Computed values

formula & symmetry & functional & Fermi-level density of states [per eV per atom] \\
\hline
Ta2Nb4Si5 & Ibam & r2SCAN & 0.46 \\
BaIr$_{2}$Si$_{2}$ & I4/mmm & r2SCAN & 0.20 \\